Calculated properties

Q: What does PBEsol give for Cr3Si-type V3Pt (at a pressure of 1.5 GPa)?
A: The electronic DOS in a window of about ±0.2 eV centered on the Fermi energy is 1.415 states/eV per atom.

Q: What does HSE06 give for ordered Ge0.5Sn0.5HfC in I-4m2?
A: The electronic DOS in a window of about ±0.2 eV centered on the Fermi energy is 0.310 states/eV per atom.

Task: estimate the PBEsol result for AgSn2Sb in P4/mmm.
Answer: electronic DOS in a window of about ±0.2 eV centered on the Fermi energy 0.477 states/eV per atom and Fermi-surface average of vF 10.55 10⁵ m/s

Q: What does r2SCAN give for AuGe4GaSb4 in P2 (at a pressure of 3 GPa) (remark: doubtful: this method may have relaxed the cell to another structure than the given one)?
A: The electronic DOS in a window of about ±0.2 eV centered on the Fermi energy is 0.346 states/eV per atom.

Q: What does r2SCAN give for AgPtAu6 in I4/mmm?
A: The electronic DOS in a window of about ±0.2 eV centered on the Fermi energy is 0.289 states/eV per atom.

Task: estimate the r2SCAN result for Pd3Sb in Pm-3m (at the lattice parameters of Ni3Sb).
Answer: electronic DOS in a window of about ±0.2 eV centered on the Fermi energy 0.505 states/eV per atom, Fermi-surface average of vF 5.094 10⁵ m/s, GH 133.4 GPa, Young's modulus (Voigt–Reuss–Hill average) 370.2 GPa, elastic tensor component C11 665.7 GPa and elastic tensor component C12 489.4 GPa

Q: What does BEEF-vdW give for Y2Hf3N4 in P-3m1 (at the lattice parameters of Sc2Hf3N4) (remark: doubtful)?
A: The electronic DOS in a window of about ±0.2 eV centered on the Fermi energy is 0.323 states/eV per atom.

Q: What does PBEsol give for MgZrPd2 in Cmmm?
A: The electronic DOS in a window of about ±0.2 eV centered on the Fermi energy is 0.608 states/eV per atom.